## Cd2Mg3S3Se2 (Imm2), under biaxial strain of -1.6% in the (010) plane
DFT-PBEsol results
hole effective mass m_h* harmonically averaged over directions: 0.464 m₀
strain energy: 3.345 meV atom⁻¹
mean in-plane stress σ_∥ (positive = tensile): -1.265 GPa